{"formula": "rhombohedral PbSnS2", "sg": "R-3m, rhombohedral", "case": "(11-20) facet, film thickness 4.2 Å", "xc": "HSEsol", "computed E_g [eV]": 2.08, "experimental value": "bulk PbSnS2 (Pnma): optical gap = 1.05 eV"}